r2SCAN with HSE06 band edges run on VTa9O25 (space group I-4, no. 82), vanadium interstitial (remark: further charges may be stable) finished: (2+/+) thermodynamic transition level above the valence band edge = 3.83 eV, (2+/+) thermodynamic transition level below the conduction band edge = 0.22 eV
r2SCAN+U run on CsNiF3 (space group R-3m), (10-11) surface, ending in half a plane of CsF over Cs finished: occupied surface-state energy relative to the VBM = 0.30 eV, depth of empty surface states below the conduction band minimum = 0.78 eV, mean of the two principal surface stresses (tension positive) = 0.3 N/m
r²SCAN run on Pd3B (space group Pnma, no. 62), Si as a dilute alloying solute (remark: it replaces B; with a chemical potential of -0.56 eV for the replaced atom) finished: impurity solution energy relative to its pure element = -1.51 eV
r²SCAN run on IrGe4 (space group P3121, no. 152), neutral Ge vacancy (VGe), Wyckoff position 3b (0.07, 0, 5/6), Ge-rich conditions finished: unrelaxed defect formation energy = 1.19 eV, net magnetic moment change Δμ = 0.0 Bohr magnetons